Computed values

- TlInTe5 [I-4, no. 82], I-4 order with 33% unlike pairs: PW91 (remark: doubtful: it includes the strain energy of another functional's geometry) total energy with respect to the I-4 configuration with 100% unlike-atom pairs -0.996 meV per atom